Simulation summary

Calculations on TiVO4 (I-4m2, No. 119) (+3.6% [001] uniaxial strain, lateral dimensions fixed) with PBE yield a net moment of 0.17 μB/atom.